Simulation summary

compound; system; method; remark; result
reaction chd* → cyclo[CH2CHCHCHCHCH]* + H* on Ru(0001) precovered with 1.3 dmpd per nm²; 1.59 nm² cell, chd: 1,3-cyclohexadiene, dmpd: 2,4-dimethylpentadienyl; r2SCAN+rVV10//rev-vdW-DF2; "the same calculation in rev-vdW-DF2 missed its lab check on clean surfaces' barriers; any barrier to entering the layer is left out"; TS energy vs. gas-phase reactant -2.29 eV
the aqueous conversion of [Ga(C4H13N3)(H2O)3]³⁺ (octahedral, singlet, ligand bound by 3 amine N) to [Ga(C4H14N3)(OH)(H2O)3]³⁺ (octahedral, singlet, ligand bound by 2 amine N, protonated at amine N); "balanced by liquid water; ligand, in any protonation state: diethylenetriamine"; PBE0-D3(BJ)/SMD//B3LYP-D4 with no outer waters; not checked against measurements; change in standard Gibbs free energy at 25 °C 0.8 kJ/mol
H-terminated Ge(001)-(2×1); reaction SnCl2(g) + H* → SnHCl2* (insertion in a surface bond) at a surface Sn atom next to Ge, surface cell area 2.56 nm²; HSE06-D3(BJ)//r2SCAN+rVV10; not checked against measurements; "transition-state energy relative to the adsorbed state 1.25 eV; ETS − E(separated reactants) 0.26 eV; barrier for the reverse reaction 1.30 eV; max(Ej − Ei) over all states i and later states j of the reaction path 1.25 eV"
rearranged, initially bare monoclinic ZrO2(001) surface at an adsorbed HCl coverage of 0.9 nm⁻²; surface unit cell of 1.07 nm²; r2SCAN+rVV10; from a provisional projection; "arithmetic mean of the Cl-Zr ICOHP over added Cl atoms bonded to 2 Zr -2.84 eV; mean BO(Cl–Zr) by ICOBI, added Cl bonded to 2 Zr 0.43"